dissociative electron capture by gaseous C6F14 to give CF3CFCF2CF2CF2CF3⁻ and atomic fluorine, parent molecule: perfluorohexane by B2GP-PLYP-D3(BJ)//ωB97X-D3(BJ) (remark: not checked against measurements) -> 0 K thermochemical limit for the reaction 2.05 eV
atomic nitrogen adsorbed on the Al–Sc-terminated (111) surface of Al3Sc, N coverage 4.6 atoms/nm² (4 per cell), most weakly bound adatom at its most stable site, the rest staying adsorbed by rev-vdW-DF2 -> N height above the topmost atoms of the clean surface -0.04 Å, N–Al nearest-neighbour distance 1.84 Å, distance d_N–N to the nearest neighbouring N of the overlayer 3.12 Å, AIM atomic charge q_N -2.30 e
amorphous InGaZnO4 of low density (4.75 g/cm³), O atom (bonded to 2 In, 1 Ga and 1 Zn at 1.92 to 2.16 Å), defect-free, quenched sample 5 by HSE06 on r²SCAN geometries (remark: such values missed their lab check; a learned potential made the glass) -> oxygen-17 quadrupolar coupling C_Q -1.77 MHz
adsorbate-free Si(100) with buckled Si-Si dimers in a p(2×2) arrangement, C atom (bonded to 2 C and O) of intact adsorbed acetylacetone (enol), adsorption density 0.85 nm⁻² by HSE06 ΔSCF on r²SCAN+rVV10 geometries (remark: at best metastable, as a reacted form is lower; less sure, as electrons probably drifted into a level that the hole pulls down) -> C 1s binding energy (referenced to the vacuum level of the adsorbate-free surface, calibrated to one measured line) 291.06 eV